First-principles data

The (100) surface of Ga3PAs2 (space group Imm2, No. 44) (7.9 Å slab) was studied in PBE, where its ionization energy equals 5.09 eV.